Calculated properties

When a free pair of neutral selenium and tungsten atoms (most stable electronic state found, E = 0 for the dissociated atoms) is calculated with scalar-relativistic Hartree-Fock (remark: not checked against measurements), the E_int at R = 0.35 Å is 8624.0 eV, the E_int at R = 0.4 Å is 5875.5 eV, the E_int at R = 0.45 Å is 4140.9 eV, the E_int at R = 0.5 Å is 2978.0 eV, the E_int at R = 0.6 Å is 1559.0 eV and the E_int at R = 0.7 Å is 863.9 eV.

We ran scalar-relativistic MP2 on an isolated pair of neutral Co and Mo atoms (lowest electronic state found, relative to the separate atoms) (remark: not checked against measurements; less sure, as one determinant describes the pair poorly) and found that its E_int at R = 1.8 Å is 0.612 eV and its E_int at R = 2 Å is -1.017 eV.

When a free pair of neutral magnesium and barium atoms (most stable electronic state found, E = 0 for the dissociated atoms) is calculated with scalar-relativistic LDA (remark: not checked against measurements), the E_int at R = 1.8 Å is 9.478 eV, the E_int at R = 2 Å is 5.350 eV, the E_int at R = 2.2 Å is 3.146 eV, the E_int at R = 2.4 Å is 1.914 eV, the E_int at R = 2.6 Å is 1.242 eV and the E_int at R = 2.8 Å is 0.693 eV.

We ran scalar-relativistic ωB97M-V on a free pair of neutral aluminum and xenon atoms (most stable electronic state found, E = 0 for the dissociated atoms) (remark: not checked against measurements) and found that its E_int at R = 0.6 Å is 790.3 eV, its E_int at R = 0.7 Å is 487.1 eV, its E_int at R = 0.8 Å is 304.4 eV, its E_int at R = 0.9 Å is 197.8 eV, its E_int at R = 1 Å is 134.4 eV and its E_int at R = 1.1 Å is 94.71 eV.

When a free pair of neutral phosphorus and copper atoms (most stable electronic state found, E = 0 for the dissociated atoms) is calculated with scalar-relativistic PBE0 (remark: not checked against measurements), the E_int at R = 1.1 Å is 35.18 eV, the E_int at R = 1.2 Å is 21.88 eV, the E_int at R = 1.3 Å is 13.24 eV, the E_int at R = 1.4 Å is 7.510 eV, the E_int at R = 1.5 Å is 3.707 eV and the E_int at R = 1.6 Å is 1.220 eV.

When a free pair of neutral bromine and strontium atoms (most stable electronic state found, E = 0 for the dissociated atoms) is calculated with scalar-relativistic ωB97M-V (remark: not checked against measurements), the E_int at R = 2.2 Å is -1.503 eV and the E_int at R = 2.4 Å is -2.985 eV.

When a free pair of neutral nickel and krypton atoms (most stable electronic state found, E = 0 for the dissociated atoms) is calculated with scalar-relativistic Hartree-Fock (remark: not checked against measurements), the E_int at R = 0.25 Å is 10287.3 eV, the E_int at R = 0.3 Å is 6803.3 eV, the E_int at R = 0.35 Å is 4490.8 eV, the E_int at R = 0.4 Å is 3089.5 eV, the E_int at R = 0.45 Å is 2217.5 eV and the E_int at R = 0.5 Å is 1627.4 eV.

We ran scalar-relativistic r²SCAN on a free pair of neutral helium and iron atoms (most stable electronic state found, E = 0 for the dissociated atoms) (remark: not checked against measurements) and found that its E_int at R = 0.6 Å is 69.38 eV, its E_int at R = 0.7 Å is 41.62 eV, its E_int at R = 0.8 Å is 25.44 eV, its E_int at R = 0.9 Å is 15.62 eV, its E_int at R = 1 Å is 9.691 eV and its E_int at R = 1.1 Å is 6.163 eV.

We ran scalar-relativistic PBE0 on an isolated pair of neutral Na and Os atoms (lowest electronic state found, relative to the separate atoms) (remark: not checked against measurements) and found that its E_int at R = 0.6 Å is 666.5 eV, its E_int at R = 0.7 Å is 386.0 eV and its E_int at R = 0.8 Å is 237.5 eV.

When a free pair of neutral technetium and palladium atoms (most stable electronic state found, E = 0 for the dissociated atoms) is calculated with scalar-relativistic r²SCAN (remark: not checked against measurements; r2SCAN's free Tc atom has a configuration that isn't the lowest in CCSD(T)), the E_int at R = 1 Å is 194.3 eV, the E_int at R = 1.1 Å is 118.7 eV, the E_int at R = 1.2 Å is 72.75 eV, the E_int at R = 1.3 Å is 44.51 eV, the E_int at R = 1.4 Å is 27.14 eV and the E_int at R = 1.5 Å is 16.53 eV.

We ran scalar-relativistic r²SCAN on an isolated pair of neutral H and Cd atoms (lowest electronic state found, relative to the separate atoms) (remark: not checked against measurements) and found that its E_int at R = 1.2 Å is 2.187 eV, its E_int at R = 1.3 Å is 0.775 eV, its E_int at R = 1.4 Å is -0.100 eV and its E_int at R = 1.5 Å is -0.614 eV.

When a free pair of neutral titanium and gallium atoms (most stable electronic state found, E = 0 for the dissociated atoms) is calculated with scalar-relativistic Hartree-Fock (remark: not checked against measurements), the E_int at R = 2 Å is 2.139 eV and the E_int at R = 2.2 Å is 0.809 eV.

When a free pair of neutral helium and antimony atoms (most stable electronic state found, E = 0 for the dissociated atoms) is calculated with scalar-relativistic PBE0 (remark: not checked against measurements), the E_int at R = 0.1 Å is 6847.1 eV, the E_int at R = 0.125 Å is 4729.1 eV, the E_int at R = 0.15 Å is 3449.4 eV, the E_int at R = 0.2 Å is 2057.3 eV, the E_int at R = 0.25 Å is 1331.4 eV and the E_int at R = 0.3 Å is 892.4 eV.

When a free pair of neutral carbon and arsenic atoms (most stable electronic state found, E = 0 for the dissociated atoms) is calculated with scalar-relativistic PBE0 (remark: not checked against measurements), the E_int at R = 1.5 Å is -3.602 eV.

We ran scalar-relativistic ωB97M-V on an isolated pair of neutral Mn and Te atoms (lowest electronic state found, relative to the separate atoms) (remark: not checked against measurements) and found that its E_int at R = 0.3 Å is 8213.1 eV, its E_int at R = 0.35 Å is 5550.0 eV, its E_int at R = 0.4 Å is 3893.6 eV, its E_int at R = 0.45 Å is 2817.2 eV, its E_int at R = 0.5 Å is 2048.4 eV and its E_int at R = 0.6 Å is 1101.0 eV.

When an isolated pair of neutral V and Ba atoms (lowest electronic state found, relative to the separate atoms) is calculated with scalar-relativistic r²SCAN (remark: not checked against measurements; r2SCAN's free V atom has a configuration that isn't the lowest in CCSD(T)), the E_int at R = 1 Å is 165.9 eV, the E_int at R = 1.1 Å is 107.4 eV, the E_int at R = 1.2 Å is 71.33 eV, the E_int at R = 1.3 Å is 47.25 eV, the E_int at R = 1.4 Å is 31.02 eV and the E_int at R = 1.5 Å is 20.23 eV.